Calculated properties

Formula; Symmetry; System; Theory; Remark; Result
4H-silicon carbide; -; F-for-C substitution paired with a vanadium-for-Si substitution; HSE06; "F_C–V_Si(+4) may not be converged; shallow levels aren't counted"; maximum stable defect charge q 4 e
Sc₂TeSe₂; Immm; Sc vacancy defect (v_Sc), growth conditions most conducive to defect formation; r²SCAN+rVV10 with HSE06 band edges; -; "formation energy at the VBM for charge state +3 2.95 eV; formation energy at the VBM for charge state +2 2.80 eV; formation energy at the VBM for charge state +1 2.66 eV; formation energy at the VBM for charge state 0 3.08 eV; formation energy at the VBM for charge state -1 3.41 eV; formation energy at the VBM for charge state -2 3.51 eV"
BaCaMgF6; P-31c; (10-12) surface, ending in F over 2 F, from the bulk band edges; HSE06; -; ionization potential (IP) 9.77 eV
wurtzite aluminum nitride; P6₃mc; Be-Zn pair (Be_Al–Zn_Al); HSE06; -; "donor level (+/0) above Ev 0.13 eV; donor level (+/0) below Ec 5.46 eV; acceptor level (0/-) above Ev 0.85 eV; acceptor level (0/-) below Ec 4.75 eV; double acceptor level (-/2-) above Ev 1.76 eV; double acceptor level (-/2-) below Ec 3.84 eV"
Y₃ScO₆; Cmc2₁; Ni-for-Sc substitution (Ni_Sc); r²SCAN with HSE06 band edges; -; "ZPL energy for hole capture by the -2 charge state 3.35 eV; relaxation energy E_rel (hole capture, initial charge -2) 1.15 eV; average vibrational quantum for hole capture by a center of charge -2 60 meV; lower-bound estimate of the Huang–Rhys parameter S for hole trapping in charge state -2 19.1; classical activation energy for non-radiative capture of a hole by the defect with charge -2 1.06 eV; luminescence peak if a centre of charge -2 captures a hole radiatively 2.21 eV"
Ta₉VO₂₅; I4̄; Ta vacancy defect (Va_Ta), Wyckoff site 8g, x = 0.12, y = 0.68, z = 1.0, growth conditions minimizing the defect's E_form; r²SCAN with HSE06 band edges; further charges may be stable; "formation energy at the VBM for charge state -3 13.15 eV; formation energy at the VBM for charge state -5 17.10 eV"
ordered SrSe₀.₂₅S₀.₇₅; C2/m; interstitial S (Sᵢ); r²SCAN+rVV10 with HSE06 band edges; -; "ZPL energy for hole capture by the -2 charge state 2.70 eV; relaxation energy E_rel (hole capture, initial charge -2) 1.05 eV; average vibrational quantum for hole capture by a center of charge -2 17 meV; lower-bound estimate of the Huang–Rhys parameter S for hole trapping in charge state -2 61.1; classical activation energy for non-radiative capture of a hole by the defect with charge -2 0.64 eV; luminescence peak if a centre of charge -2 captures a hole radiatively 1.65 eV"
CuTiPSe₅; P1̄; Br-for-Se substitution (Br_Se), atomic position 2i: 0.06, 0.23, 0.53; r²SCAN+rVV10 with HSE06 band edges; -; emission FWHM at room temperature for electron capture in charge state +1 0.25 eV